Calculated properties

Task: estimate the r²SCAN result for the (001) surface of Ni3Cu6Ag2Au2Al6 in I4/mmm (no spin).
Answer: vacuum work function 4.16 eV

Q: What does HSE06 give for BeBiO5P in P31, #144?
A: The theoretical min. direct gap is 5.39 eV and the theoretical electronic band gap E_g with SOC included is 4.39 eV.

Task: estimate the r²SCAN result for Ni4ZnGa3 in Im-3m.
Answer: ΔE_f -0.35 eV per atom

Q: What does r²SCAN give for NaLiSr4Co16Al12Si4 in P4mm?
A: The crystal elongation from the Wulff construction is 1, the flatness of the Wulff polyhedron is 5.79, the area fraction of the dominant facet family in the Wulff shape is 74 %, the surface energy weighted by Wulff facet area fractions is 0.63 J/m2 and the formation energy at a particle size of 5 nm is -0.318 eV per atom.

Task: estimate the r²SCAN result for Cu2Si7O15 in P21.
Answer: cell volume per atom 12.6 Å^3/atom

Task: estimate the r²SCAN result for N2UZr in R-3m, #166.
Answer: magnetization M 0.53 μB per atom

Q: What does HSE06, with the vacuum from r2SCAN+rVV10 give for the V2O5·3H2O(001) surface in P1, #1?
A: The EA (HSE06, most stable surface) is 7.31 eV.

Task: estimate the r2SCAN+rVV10 result for InPO4 in I41/amd.
Answer: ΔE_f -2.28 eV per atom

Q: What does r²SCAN give for BeCsH5Si in P21/c, #14?
A: The density is 2.00 g/cm^3, the energy relative to the most stable decomposition products is 16 meV/atom and the E_coh per atom is 2.80 eV per atom.

Q: What does r²SCAN give for the BiKNa11Nb3O16(110) surface in Cm, #8 (remark: may be polar)?
A: The surface energy is 0.85 J/m2.

Q: What does r2SCAN, against HSE06's band edges give for copper at an interstitial site (Cu_i) in B2O5Si in P212121, #19?
A: The defect donor level below the conduction band edge is 2.10 eV, the acceptor ionisation energy (E_A − E_V) is 6.75 eV and the trap depth of the deepest defect level, relative to the nearest band edge is 2.10 eV.

Task: estimate the r2SCAN+rVV10 result for silver at an interstitial site (Ag_i) in MgSe3Sn in Fddd, #70 (remark: in a cell of 20 atoms, may include the filling of a band).
Answer: binding energy for single-Ag insertion -0.02 eV